Simulation summary

We ran HSE on an interstitial Cr atom (Cr_i) in wurtzite AlN (space group P63mc) (charge state +3, 3 unpaired electrons) and found that its nearest-neighbor Cr–N distance is 1.93 Å, its k_stretch(Cr–N) for the nearest N is 10.8 eV/Å², its chromium–nitrogen separation for the 2nd to 3rd closest neighbouring nitrogen atoms is 2.07 Å, its bond-stretching force constant between chromium and each of its 2nd to 3rd closest nitrogen atoms is 4.1 eV/Å², its 4th to 5th shortest Cr–N interatomic distance is 2.15 Å and its radial spring constant between chromium and the 4th to 5th closest nitrogen atoms is 1.7 eV/Å².